Computed values

Task: estimate the PBEsol on r2SCAN+rVV10 geometries result for a shorted metal-ferroelectric-metal structure of Pca2_1 Hf0.5Zr0.5O2(001) with Mo(110) as top and bottom electrodes (8 cation planes thick, ordered alloy, bcc Mo strained to fit the film, abrupt single-domain model, polarization counted from cubic fluorite, with 1/6 O added for each outermost cation at its top interface, at the bottom electrode) (remark: the same calculation in r2SCAN+rVV10 missed its lab check; includes any change in the interface's bonding).
Answer: change in the electron barrier on polarization switching (pointing away from the electrode minus toward it) -0.03 eV

Task: estimate the PBEsol with a finer k-mesh on r2SCAN+rVV10 geometries result for a shorted metal-ferroelectric-metal structure of Pca2_1 Hf0.5Zr0.5O2(001) with Ti-terminated TiN(111) as top and bottom electrodes (8 cation planes thick, ordered alloy, rock-salt TiN strained to fit the film, abrupt single-domain model, polarization counted from cubic fluorite, with Al in place of the metal of the electrode's first plane at its top interface, at the bottom electrode) (remark: the same calculation in r2SCAN+rVV10 missed its lab check; electrons in the film probably pin an interface's barrier; includes any change in the interface's bonding).
Answer: change in the electron barrier on polarization switching (pointing away from the electrode minus toward it) 0.49 eV